First-principles data

CdHgTe2 (space group P-6m2, #187) (at 2 GPa) was studied in PBE, where its theoretical band gap equals 0.00 eV.

VPtTe4 (space group P2/m, #10) (uniaxial strain ε = +1.5% along [001]) was studied in PBEsol, where its theoretical band gap equals 0.00 eV.

NbMoS3Se (space group P3m1, #156) (uniaxial strain ε = -0.5% along [1-100]) was studied in PBE, where its theoretical band gap equals 0.00 eV.

Within PBE, YAlO3 (space group R-3c, #167) (uniaxial strain ε = -3.6% along [0001]) is found to have a theoretical band gap of 4.78 eV.

A two-dimensional structure of NaSbSeTe (uniaxial strain of +2.4% parallel to the shortest primitive vector, no Poisson relaxation) was studied in HSEsol, where its theoretical band gap equals 0.47 eV.

Ba3HfSnO7 (space group I4mm, #107) (fixed Sr3HfSnO7 cell) was studied in PBEsol, where its theoretical band gap equals 3.61 eV.

Within PW91, Li4TeO5 (space group P-1, #2) (-4.5% isotropic strain within the (010) plane) is found to have a theoretical band gap of 3.06 eV.

Within r²SCAN, InGa5NAs5 (space group P3m1, #156) is found to have a theoretical band gap of 0.00 eV.

Within PBEsol, Al3O4 (space group Fd-3m, #227) is found to have a theoretical band gap of 0.00 eV.

Within revTPSS, PdPtSbP (space group P3m1, #156) is found to have a theoretical band gap of 0.00 eV.

Within PBE+D3, Ga3PAsSb (space group Imm2) is found to have a theoretical band gap of 0.44 eV.

BAl5N5P (space group P3m1, #156) (under uniaxial strain of +2.4% in the [0001] direction, other dimensions fixed) was studied in HSE06@PBE, where its theoretical band gap equals 2.12 eV.

Within PBE0@PBE, a two-dimensional structure of As2Se3 (ΔL/L_0 = +2.4% along the in-plane direction orthogonal to a shortest lattice vector, other dimensions clamped) is found to have a theoretical band gap of 1.78 eV.

Within rSCAN, Cd4SSe2Te (space group Pm) (+2.25% biaxial strain in the (010) plane) is found to have a theoretical band gap of 0.63 eV.

Within r²SCAN, Zn2GaSi (space group Fm-3m, #225) (at 4 GPa) is found to have a theoretical band gap of 0.00 eV.

GaAlN2 (space group R3m, #160) (uniaxial strain ε = +0.75% along [11-20]) was studied in PBE0@PBE, where its theoretical band gap equals 4.61 eV.

Within GW (G0W0@PBE), Ga2AlAs2Sb (space group I-4m2, #119) is found to have a theoretical band gap of 0.85 eV.

Within WC, TiTa2Nb3N6 (space group Cm, #8) (+4.5% [001]/[010] shear strain) is found to have a theoretical band gap of 0.00 eV.

Within PBE, MgCdZn2O4 (space group P3m1, #156) (+2.25% isotropic strain within the (0001) plane) is found to have a theoretical band gap of 0.23 eV.

Within PBEsol, Ni3Fe (space group Pmmn, #59) (+3% [100]/[001] shear strain) is found to have a theoretical band gap of 0.00 eV.

Within PBEsol, chalcopyrite ZnGeP2 (space group I-42d, #122) (uniaxial strain ε = +0.5% along [001]) is found to have a theoretical band gap of 1.09 eV. In the lab, unstrained ZnGeP2 (I-42d) shows a band gap of 2.2 eV.

Within PBEsol, Ge3Si3N8 (space group P-6, #174) (-2% isotropic strain within the (0001) plane) is found to have a theoretical band gap of 3.37 eV.

Within r²SCAN, rock-salt CsF (+2% isotropic strain within the (001) plane) is found to have a theoretical band gap of 5.92 eV. When unstrained CsF (Fm-3m) is measured, the band gap is 10.0 eV.

Within LDA, In2GaNAs2 (space group P3m1) is found to have a theoretical band gap of 0.00 eV.